The (010) surface of Al2PAs (space group Cm) (7.9 Å film) was studied in GGA-PBEsol, where its computed electronic band gap equals 1.21 eV.
Al2CuRu (space group P4/mmm) was studied in DFT-LDA (remark: doubtful: it includes the strain energy of another functional's geometry), where its formation energy equals -0.50 eV per atom.
Within GGA-PBE, the β-NaFeO2-type zinc germanium nitride (100) surface (film thickness 13.8 Å) is found to have an electron affinity (EA) of 4.46 eV.
A Si-on-As substitution (SiAs) in As2O6Sr (space group P-31m) (on 1 of 6 sublattice sites) was studied in GGA-PBEsol, where its total spin magnetic moment of the cell equals 1 μB and its maximum site-projected spin moment equals 0.106 μB.
Within PBE+D3(BJ), a nanosheet of aluminium chloride (AlCl3) (space group C2/m) (4 layers thick) is found to have an electron affinity (EA) of 2.58 eV.
the Cu2MnSn (100) surface (space group Ama2) (film thickness 4.3 Å) was studied in GGA-PBEsol (remark: not the ground state), where its average nearest-neighbor distance equals 2.576 angstrom, its z_max − z_min of the slab's atomic positions equals 2.738 angstrom and its minimum nearest-neighbour distance equals 2.503 angstrom.
The (110) surface of FeNiS4 (space group P2/m) (10.8 Å film) was studied in DFT-LDA (remark: doubtful), where its vacuum work function equals 5.05 eV.
Within HSE03, the (10-10) surface of wurtzite MgO (space group P63mc) (14.3 Å film) is found to have an IP of 6.37 eV. Measurements on MgO (Fm-3m) find an ionisation energy of 6.7 eV (MIES).
Within HSE06@PBE, a Si-on-Hf substitution (SiHf) in HZO (HfZrO4) (space group P-4m2) (on 1 of 4 sublattice sites) is found to have a computed widest DOS gap near the Fermi level EF of 5.735 eV and a computed energy separation between the highest filled and lowest empty states of 5.735 eV.
the HfSi2Ti (110) surface (space group Pmc21) (film thickness 9.0 Å) was studied in GGA-PBE, where its surface energy per unit area equals 2.06 J/m^2.
Within DFT-LDA, a (111)-oriented surface of tin (Sn) (space group Fm-3m) (film thickness 8.2 Å) is found to have a vacuum work function of 3.93 eV. In the lab, Sn (I41/amd) shows a work function of 4.39 eV (mean of literature values).
Within GGA-PBE, a neutral O vacancy (next to 1 Hf and 1 Zr) in HfZr3O8 (space group I-42m) (24-atom cell) is found to have a maximum host-atom displacement of 0.240 angstrom.